Simulation summary

[LAK on r2SCAN geometries] In2O3 in the amorphous phase, O atom (bonded to 4 In; to 3 In without the defect; 3.66 Å from the defect) at an O vacancy holding one H (charge -1; as H on metal; the missing O was bonded to 3 In; nearest metals In at 2.1 Å, In at 2.4 Å, In at 2.5 Å, In at 3.2 Å and In at 3.6 Å) (remark: such values missed their lab check; a learned potential made the glass; it may ionize in a larger cell; metals trap two of the electrons, and in HSE06 such forms are almost never as stable as charge +1; includes a lasting rearrangement of the glass): quadrupole coupling C_Q of ¹⁷O = 2.00 MHz
[ωB97M-V//ωB97X-D3(BJ)] gas-phase reaction between MoOF4 and HI yielding the addition product Mo(OH)F4I (remark: not checked against measurements): reaction enthalpy at 298 K = 79.3 kJ/mol, Gibbs energy of reaction at 100 °C and 1 bar = 127.8 kJ/mol, Gibbs energy of reaction at 200 °C and 1 bar = 141.2 kJ/mol, Gibbs energy of reaction at 300 °C and 1 bar = 154.4 kJ/mol, Gibbs energy of reaction at 400 °C and 1 bar = 167.5 kJ/mol